First-principles data

HSE06 run on CaSi(BO3)2 (R-3), Be on B's site finished: ε(2+/+) − Ev = 0.34 eV, Ec − ε(2+/+) = 7.51 eV, ε(+/0) − Ev = 1.40 eV, Ec − ε(+/0) = 6.46 eV, ε(0/-) − Ev = 1.40 eV, Ec − ε(0/-) = 6.45 eV
r2SCAN+rVV10 run on Ba2SiSe4 (P21/m), (1 0 -1) facet, Ba-terminated, with Se beneath, from the bulk band edges finished: E_vac − E_CBM = 1.6 eV